Calculated properties

* ZnCd5SSe5 (Pm), +3.6% [010] uniaxial strain, lateral dimensions fixed: HSE06@PBE calculated E_gap 1.22 eV
* TiSiO4 (I41md), at a pressure of 6 GPa: DFT (PBE) a-axis length 6.180 Å, length of lattice vector c 5.729 Å, crystal density 4.248 g/cm3, average nearest-neighbor distance 1.792 Å, minimum first-shell coordination distance d_min of O 1.745 Å, largest O–ligand distance in the first coordination shell 1.974 Å
* ZnMgO2 (R3m), (0001)-plane biaxial strain: +1%: MACE-MPA-0 (machine-learned potential) (remark: without LO-TO splitting) highest optical phonon frequency at Γ 507 1/cm
* Al4ZnAg2Pd (Amm2): DFT (PBEsol) a-axis length 8.207 Å, unit-cell edge length b 2.956 Å, length of lattice vector c 10.32 Å, crystal density 6.572 g/cm3, average nearest-neighbor distance 2.631 Å, minimum first-shell coordination distance d_min of Ag 2.778 Å